Simulation summary

| Formula | Symmetry | Method | Remark | Energy of mixing ΔE_mix (reference states: YVO4 and LuVO4, both in space group I41/a) [meV/atom] |
|---|---|---|---|---|
| tetragonal yttrium lutetium vanadium oxide YLuV2O8 | I-4 | HSE | doubtful: it includes the strain energy of another functional's geometry | 0.628 |